Computed values

wurtzite gallium nitride (P63mc, No. 186), N(i)–As(N) complex by r²SCAN (remark: As_N–N_i(+3) has rearranged away from the named sites) => binding energy (positive if they attract) (As_N(+1) + N_i(+2) → As_N–N_i(+3)) 1.22 eV
Pb5ZrTi4O15 (PZT 20/80) (Cmm2, No. 35), point defect V(O), Wyckoff 2b, (x, y, z) = (0, 0.5, 0.89) by HSE06 (remark: further charges may be stable) => transition level above valence band (+2/+1) 2.66 eV, transition level below conduction band (+2/+1) 0.55 eV, transition level above valence band (+1/0) 2.86 eV, transition level below conduction band (+1/0) 0.34 eV
Cu4O3 (I41/amd) by r²SCAN => energy above hull 13 meV/atom, cohesive energy 4.09 eV/atom, density 6.06 g/cm³ [measured: density 6.04 g/cm³ (paramelaconite, tetragonal)]
Cs6GaSb3(100) slab (P21/m, No. 11), Cs termination above Cs and Cs, from the bulk band edges by HSE06 => ionization potential 2.2 eV